Hf2TiSe6 in R-3, rhombohedral, ultrathin sheet, 1L by LDA → density of states within about 0.2 eV of the Fermi level 0.140 states/eV per atom
MgCuAl2(001) slab in Cmcm, orthorhombic, d_slab = 7.1 Å by r2SCAN → density of states within about 0.2 eV of the Fermi level 0.490 states/eV per atom
Co2Cu in P2/m, monoclinic by PBEsol → density of states within about 0.2 eV of the Fermi level 1.105 states/eV per atom, spin polarisation near the Fermi level -70.33 %, largest spin moment on one atom 1.673 μB
Y2BiO2(100) slab in I4/mmm, tetragonal, d_slab = 3.9 Å by LDA (remark: doubtful) → density of states within about 0.2 eV of the Fermi level 0.416 states/eV per atom
ordered W0.75Mo0.25 in Immm, orthorhombic by PBEsol → density of states within about 0.2 eV of the Fermi level 0.494 states/eV per atom, mean Fermi velocity 7.446 10⁵ m/s
HfZrTiN3 in Imm2, (010) surface, 4.4 Å film by r2SCAN+SOC → density of states within about 0.2 eV of the Fermi level 0.510 states/eV per atom
Cu, (110) film, about 10 Å thick, with Rh for the outermost Cu by PBE → density of states within about 0.2 eV of the Fermi level 0.870 states/eV per atom
TiSnS4 in P2/m, monoclinic, ultrathin sheet, 2 layers thick by WC (remark: doubtful) → density of states within about 0.2 eV of the Fermi level 0.151 states/eV per atom
Li3Bi, (0001) film, about 8 Å thick, with K for the outermost Li by PBE → density of states within about 0.2 eV of the Fermi level 0.211 states/eV per atom
LaAl3 (lanthanum trialuminide), (0001) thin film, around 9 angstroms thick, outermost aluminum swapped out for gold by PBE → density of states within about 0.2 eV of the Fermi level 0.652 states/eV per atom
Pt3TeSSe4(010) slab in Cm, monoclinic, d_slab = 5.7 Å by PBEsol → density of states within about 0.2 eV of the Fermi level 0.455 states/eV per atom
MnP-type nickel monosilicide(110) slab in Pnma, orthorhombic, d_slab = 8.4 Å by PBE → density of states within about 0.2 eV of the Fermi level 0.387 states/eV per atom